Task: estimate the RPBE//rev-vdW-DF2 result for the reaction Si2H6* → SiH3SiH2* + H* on Si-terminated CoSi2(111) precovered with 3.6 CO per nm² (slab area 1.12 × 10⁻¹⁴ cm² per cell) (remark: not checked against measurements).
Answer: reaction energy at infinite separation of the adsorbed species -0.22 eV

Task: estimate the RPBE//r2SCAN+rVV10 result for the etch step *PtF2 + *F → PtF3(g) (the Pt is an adatom, and takes F from the terrace) on Pt(111) whose terrace holds 0.9 F atoms per nm² (periodic surface cell, 1.07 nm² in area) (remark: not checked against measurements; its electronic state is in doubt).
Answer: energy of reaction to the adsorbed products, desorption energy not included -0.51 eV

Q: What does rev-vdW-DF2 give for the reaction Ta(CH3)2Cl2* → Ta(CH3)Cl2* + CH3* on Si-terminated TaSi2(10-12) (remark: this method puts whole depositions too far uphill; the surface itself rearranges)?
A: The reaction energy at infinite separation of the adsorbed species is -1.27 eV.

Q: What does rev-vdW-DF2 give for the reaction Mo(CH3C(CH2)(CH3)N)* → Mo* + CH3C(CH2)(CH3)N* on Mo/N-terminated β-Mo2N(001) (remark: this method puts whole depositions too far uphill)?
A: The reaction energy at infinite separation of the adsorbed species is 0.23 eV.

Task: estimate the rev-vdW-DF2//r2SCAN+rVV10 result for the ligand transfer F* + SiCl4 → Cl* + SiFCl3, which hands Cl to a top Ga atom (originally bonded to 3 F and 2 O; already with 2 Cl in place of as many F) on fluorinated β-phase Ga2O3(010) with 11.6 F per square nanometre (periodic surface cell, 1.37 nm² in area) (remark: not checked against measurements; other bonds change too; the surface is metastable, as it has a lower form).
Answer: energy change of reaction, separated reactants to products after desorption -0.33 eV, ΔE_rxn (separated reactants → adsorbed products, before desorption) -0.64 eV and energy to desorb the gaseous product 0.31 eV

Q: What does r2SCAN+rVV10 give for the reaction Hf(NMe2)4 → C8H23HfN4* + H* (by C-H scission; Hf(NMe2)4 = tetrakis(dimethylamido)hafnium) at a full inhibitor layer of diethyl sulfide (bound by Et2S → C2H5S* + C2H5*; 2.7 per nm²), less one molecule per cell, on bare W(110) (1.48 nm² cell) (remark: not checked against measurements; the inhibitors move aside, over an unknown barrier)?
A: The adsorbed-product state energy with respect to the isolated reactants is -1.25 eV.

Task: estimate the optB88-vdW//rev-vdW-DF2 result for the reaction AlH(CH3)2* + TiCl4* → AlH(CH3)2Cl* + TiCl3* on Al-terminated Al3Ti(110) (remark: this method puts whole depositions too far uphill).
Answer: reaction energy at infinite separation of the adsorbed species 0.29 eV

Task: estimate the ωB97M-V//r2SCAN+rVV10 result for the etch step (*O)(*Si)(*SiH)SiH + F2(g) → (*O)(*Si)SiHF + *SiHF (F2 breaking the Si-Si dimer bond; O inserted in one of its back bonds) on Si(100)-(2×1), with one H on each dimer atom (1.18 nm² cell) (remark: not checked against measurements).
Answer: ΔE_rxn (separated reactants → product) -8.49 eV and energy of reaction at the most stable site found, referenced to the separated reactants -8.59 eV